{"formula": "potassium metagallate (KGaO₂)", "sg": "I4̄2d", "xc": "SevenNet-0 (machine-learned potential)", "bulk modulus [GPa]": 61}